Simulation summary

[r²SCAN] Ba₂Ru₃O₁₀ (space group C2/m): elastic modulus c44 = 48.8 GPa, elastic modulus c55 = 47.8 GPa, elastic modulus c66 = 12.0 GPa, elastic modulus c15 = 0.2 GPa, elastic modulus c25 = 12.9 GPa, elastic modulus c35 = -40.6 GPa
[r²SCAN+rVV10] C3H5N2NaO4S (space group P21/c): elastic modulus c44 = 20.4 GPa, elastic modulus c55 = 9.3 GPa, elastic modulus c66 = 15.1 GPa, elastic modulus c15 = -1.8 GPa, elastic modulus c25 = -3.4 GPa, elastic modulus c35 = -1.0 GPa
[r²SCAN] CsTbP₄O₁₂ (space group P2₁): elastic modulus c11 = 106 GPa, elastic modulus c12 = 43.9 GPa, elastic modulus c13 = 33.9 GPa, elastic modulus c22 = 101 GPa, elastic modulus c23 = 39.4 GPa, elastic modulus c33 = 84.4 GPa
[r²SCAN] Pd₃Ge (space group Immm): elastic modulus c44 = 30.5 GPa, elastic modulus c55 = 80.5 GPa, elastic modulus c66 = 59.6 GPa
[r²SCAN] AgRhSe4 (space group P2/m): elastic modulus c44 = 34.7 GPa, elastic modulus c55 = 23.0 GPa, elastic modulus c66 = 39.4 GPa, elastic modulus c15 = 4.3 GPa, elastic modulus c25 = -15.4 GPa, elastic modulus c35 = -5.2 GPa
[r²SCAN] La₃B₂N₄ (space group Immm): elastic modulus c11 = 219 GPa, elastic modulus c12 = 72.8 GPa, elastic modulus c13 = 85.0 GPa, elastic modulus c22 = 319 GPa, elastic modulus c23 = 80.4 GPa, elastic modulus c33 = 295 GPa
[r²SCAN] Ca₂Pt₂ZnSn₃ (space group Cm): elastic modulus c44 = 65.0 GPa, elastic modulus c55 = 41.9 GPa, elastic modulus c66 = 33.3 GPa, elastic modulus c15 = 6.7 GPa, elastic modulus c25 = 1.3 GPa, elastic modulus c35 = 5.0 GPa
[r²SCAN] LaMg₂MnN₄ (space group Pmn2₁): elastic modulus c44 = 33.5 GPa, elastic modulus c55 = 56.4 GPa, elastic modulus c66 = 53.2 GPa
[r²SCAN+rVV10] TiTeSe4 (space group C2/m): elastic modulus c46 = -4.2 GPa
[r²SCAN+rVV10] TlSnPS₄ (space group Pna2₁): elastic modulus c11 = 36.4 GPa, elastic modulus c12 = 26.0 GPa, elastic modulus c13 = 10.1 GPa, elastic modulus c22 = 37.4 GPa, elastic modulus c23 = 11.5 GPa, elastic modulus c33 = 46.6 GPa
[r²SCAN] La₂Fe₃Co (space group R3̄m): elastic modulus c11 = 118 GPa, elastic modulus c12 = 60.3 GPa, elastic modulus c13 = 64.0 GPa, elastic modulus c33 = 122 GPa, elastic modulus c44 = 27.7 GPa, elastic modulus c14 = 3.2 GPa
[r²SCAN+rVV10] K3AsSe3 (space group P213): elastic modulus c11 = 29.6 GPa, elastic modulus c12 = 10.4 GPa, elastic modulus c44 = 8.4 GPa